How well do first-principles methods describe Ca11GaSb9 (Iba2)?

Density: experiment: 4.355 g/cm³ (orthorhombic, 130 K, from X-ray cell) | calculated: r2SCAN+rVV10 4.37 g/cm³